DFT results

- CaCuAg2Al2 (Cmmm): DFT-r2SCAN mean Bader basin volume (Ca) 14.6 Å³, mean Bader basin volume (Cu) 20.4 Å³, mean Bader basin volume (Ag) 25.2 Å³, mean Bader basin volume (Al) 12.6 Å³
- Ti6PtGa (Pm-3): DFT-r2SCAN mean Bader basin volume (Ti) 12.8 Å³, mean Bader basin volume (Pt) 27.9 Å³, mean Bader basin volume (Ga) 23.0 Å³